With PET-OMat-S (machine-learned potential), we obtain for the (10-10) surface of La2RuIr3 [P63/mmc] (9.4 Å film) a surface formation energy of 1.3 J/m2.